Computed values

- C$_{12}$H$_{22}$BN in P2$_{1}$, No. 4: r²SCAN+rVV10 shifted to the HSE06 gap index of refraction at 589 nm along a principal axis tilted 32° from a 1.65, real part of the refractive index for E ∥ b at 589 nm 1.66, n (λ = 589 nm, E at 53° to c) 1.66
- Fr$_{2}$EuBr$_{4}$ in I4/mmm, No. 139: r²SCAN+rVV10 m$_{e}$* in the ab plane 0.35 m0, effective electron mass in the c direction 0.36 m0
- Ba$_{2}$YTi$_{3}$O$_{8}$ in P4/mmm, No. 123: r²SCAN+U shortest Ti–O distance 1.94 angstrom, shortest Y–O distance 2.47 angstrom, shortest Ba–O distance 2.79 angstrom
- AgNpH$_{2}$Cl$_{8}$ in P$\bar{1}$, No. 2: r²SCAN+rVV10 shortest H–Cl distance 1.30 angstrom, shortest Np–Cl distance 2.51 angstrom, shortest Ag–Cl distance 2.66 angstrom
- K$_{2}$MnGeSe$_{4}$ in I$\bar{4}$2m, No. 121: r²SCAN+rVV10 shifted to the HSE06 gap refractive index perpendicular to the c axis at 589 nm 2.34, refractive index for 589 nm light polarised parallel to the c-axis 2.62
- Ba$_{8}$PdSn$_{2}$ in C2/m, No. 12: DFT (r2SCAN) E$_{form}$ -0.47 eV/atom
- La3SnSb in Cmmm: r²SCAN+rVV10 PDOS(E$_{F}$) of lanthanum 5d orbitals per eV per atom of La 0.45, PDOS(E$_{F}$) of lanthanum 4f orbitals per eV per atom of La 0.031, PDOS(E$_{F}$) of tin 5s orbitals per eV per atom of Sn 0.004, PDOS(E$_{F}$) of tin 5p orbitals per eV per atom of Sn 0.12, PDOS(E$_{F}$) of antimony 5s orbitals per eV per atom of Sb 0.004, PDOS(E$_{F}$) of antimony 5p orbitals per eV per atom of Sb 0.038
- CaMgGa$_{2}$Al in I$\bar{4}$m2, No. 119: DFT (r2SCAN) E$_{form}$ -0.42 eV/atom